Compound  Functional  Valence spin splitting [meV]  Conduction spin splitting [meV]
cubic ClNaO3  r2SCAN with spin–orbit coupling  3  13